Calculated properties

r2SCAN+rVV10//rev-vdW-DF2 gives the reaction Al(N(CH3)2)(dmap)* → Al(dmap)* + N(CH3)2* on Al/Cu-terminated θ-CuAl2(101) (dmap: 1-dimethylamino-2-propoxide) (remark: the same calculation in rev-vdW-DF2 missed its lab check) a barrier height from the adsorbed reactant to the transition state of 0.88 eV.
r2SCAN+rVV10 gives the reaction H* + H* → H2(g) (recombinative desorption; both atoms leave one Si atom) with both atoms from the first of two neighbouring top atoms that aren't dimerised (SiH-H and SiH-H) on H-terminated Si(001)-(2×1) under −1.5% in-plane strain (slab model with a 2.29 nm² lateral cell) a ΔZPE‡ of -0.06 eV.
HSE06 ΔSCF on r2SCAN+rVV10 geometries gives an O atom (in C5CrO5; bonded to C, and to Hf of the surface; one of 2 alike) of the adsorbed product of the step Cr(CO)6 → Cr(CO)5* + CO on hydroxylated monoclinic HfO2(-111), with 2.3 terminal OH and 2.3 bridging OH per nm² (coverage 0.76 per nm²) (remark: its lab check passed, but had no case like this; the product may have lower forms; less sure, as electrons probably drifted into a level that the hole pulls down) an O 1s core-level binding energy (CLBE, from the surface's pre-adsorption vacuum level, aligned to one measured peak) of 538.55 eV and an O 1s chemical shift referenced to the substrate's own O 1s line of 3.35 eV.
PBEsol predicts that the band of the in-plane vibration of H bonded to three Ru (the lower in wavenumber of 2 such; 3 modes per cell) at the reacting site before the step SiH2* → SiH* + H* (earlier: SiH4 dissociates at its bond to H, then the fragment gives H to the face) on bare Ru(0001) (1.0 nm² cell) (remark: not checked against measurements; one H had left the Si atom beforehand, which the equation doesn't show) has an infrared intensity I_⊥ (per cell, field perpendicular to the surface plane) of 0.0 km/mol.
r2SCAN-D4/SMD//B3LYP-D4 gives the aqueous cleavage of the Sn-O bond of Sn(OH)3-OSn(OH)2CH3 (a cluster model of a tin-oxo resist) by F⁻ (3 additional explicit water molecules, 1 M etchant, pathway in which the metal first binds the incoming group) (remark: this method missed its lab check; the metal has fewer neighbors than in many solids, so may react far more easily than its film; the metal may hold too few waters; ωB97M-V's barriers on metals are below measured ones; forms with a further bridge, which can be much lower, were left out) a Gibbs free energy barrier at 25 °C (largest rise from the reactants or any preceding minimum) of 42.0 kJ/mol and a log10 of the Eyring rate constant per bond (s⁻¹) at 25 °C and 1 M etchant of 5.4.
HSE06 on r2SCAN+rVV10 geometries gives Ti-doped orthorhombic Pbcn HfO2 with 6.25% of cation sites doped (coherent with the (001) plane of the polar phase at 0% biaxial strain, in its own most stable orientation, one SQS supercell (Hf30Ti2O64)) (remark: not checked against measurements) a computed band gap E_g (counting any defect levels) of 5.09 eV.
PBEsol ΔSCF on r2SCAN+rVV10 geometries gives an O atom (in C4H10O2P; bonded to P, and to W of the surface; accepting an H bond from O) of reacted BuPO3H2 (split into C4H10O2P (on W) and OH (on W)) on clean W(110) (0.67 nm⁻² coverage) (remark: its lab check passed, but had no case like this; other products may be lower) an O 1s binding energy (referenced to the Fermi level, calibrated to one measured line) of 531.10 eV.
optB88-vdW on rev-vdW-DF2 geometries gives an ordered monolayer of the alkyne C6H10 (C-H* + R-C≡CH → C-CH=CHR*, R = butyl) on diamond(111), with one H on each top C atom (4.56 molecules per nm², 1 per cell) (remark: not checked against measurements) a monolayer formation energy per molecule from the uncoated substrate and the vapor (negative values favorable) of -1.64 eV.
rev-vdW-DF2 predicts that SiH2I2 adsorbed on Si-terminated Mo3Si(110) precovered with 3.0 CO per nm² (1.35 nm² cell) (remark: it may split as it lands) has a nearest surface Mo distance from adsorbate Si of 2.58 Å, a shortest bond between an Si atom of the adsorbate and an Si atom of the surface of 2.70 Å, a nearest surface Mo distance from adsorbate H of 1.83 Å, an I–Si bond length in the adsorbate of 2.53 Å and a Si–H bond length in the adsorbate of 1.69 Å.
DD-RSH-CAM predicts that Li_Al in Y3Al5O12 garnet (substitutional on Wyckoff letter d (multiplicity 24), surrounded by 4 oxygen atoms averaging 1.77 Å away) (remark: a further charge may be stable) has a highest stable defect charge state of 3 e and a lowest stable net charge of -2 e.
r²SCAN gives an O atom (bonded to 2 In and 1 Ga; 3.21 Å from the defect) at an O vacancy holding one H (charge +1; as H on metal; the missing O was bonded to 2 In and 2 Ga; nearest metals Ga at 1.9 Å, Ga at 2.2 Å, In at 2.4 Å, In at 2.4 Å and Zn at 3.5 Å) in a-In–Ga–Zn–O with cation ratio In:Ga:Zn = 2:3:1 (remark: not checked against measurements; a learned potential made the glass; without the cell's charged background, about 0.2 eV higher per unit of positive charge; with the core hole its sign may differ) a ΔE_B(O 1s, initial state) with respect to the pristine-film O average of 0.58 eV and an initial-state O 1s core-level binding energy shift relative to the same atom in the defect-free structure of 0.28 eV.
r²SCAN predicts that fcc Cu Σ9 (221)[1-10] symmetrical tilt grain boundary with Ga impurity (Cu substitutional site, 3.4 Å off the boundary plane, 1 solute/0.77 nm²) (remark: this method missed its lab check) has a solute binding energy relative to a substitutional site in bulk Cu, negative if bound of 0.05 eV.